Computed values

Calculations on AlMe2Cl adsorbed on Si(100)-(2×1), with one Br on each dimer atom (coverage 0.85 per nm², intact) with ωB97M-V//r2SCAN+rVV10 (remark: not checked against measurements; at best metastable, as a reacted form is lower in r2SCAN+rVV10) yield an adsorption energy relative to half a free dimethylaluminium chloride molecule, [AlMe2Cl]2 of 0.20 eV. Calculations on AlCl3 on AlN(10-10) with every top Al capped by one OH and every top N capped by one H (intact molecule, surface coverage 1.08 nm^-2) with ωB97M-V//r2SCAN+rVV10 (remark: not checked against measurements; the surface is metastable, as it has a lower form; a bond of the surface opens) yield an adsorption energy with respect to 1/2 Al2Cl6(g) of -1.52 eV. Calculations on BH3 adsorbed on the clean W(110) surface (intact molecule, surface coverage 0.88 nm^-2) with vdW-DF2 (remark: the same calculation in r2SCAN+rVV10 missed its lab check) yield an adsorption energy with respect to 1/2 B2H6(g) of -1.41 eV. With r2SCAN+rVV10 on rescaled rev-vdW-DF2 geometries, we obtain for atomic N on the stepped Mo(321) surface (1.8 N atoms/nm², most stable site) (remark: the same calculation in rev-vdW-DF2 missed its lab check on pure metals) a N adsorbate formation energy relative to NH3(g) less 3/2 H2(g) (negative means exothermic) of -0.71 eV.